Calculated properties

Within revTPSS, tetragonal Y3Mg2 in P4/mmm is found to have a reflectance at 589 nm of 56.24 %, a refractive index at 589 nm of 2.583, an extinction coefficient at 589 nm of 3.282 and an extinction coefficient at 193 nm of 1.980.
CoPtCu6 in P-6m2 was studied in rMS-RPBEl, where its magnetic moment equals 0.22 μB per atom.
hexagonal PtSr3 in P6_322 was studied in DFT-HSE06, where its volume equals 43.0 Å³ per atom.
tetragonal Bi3AlNi12 in P4/mmm was studied in DFT-PBEsol, where its bulk modulus equals 172 GPa.